Computed values

- hafnium tantalum selenide Hf₃TaSe₈ [P3̄m1], neutral Se vacancy defect (site 3 of 4), 36-atom supercell: r2SCAN+D3(BJ) DOS near EF (about ±0.4 eV) 0.391 states/eV per atom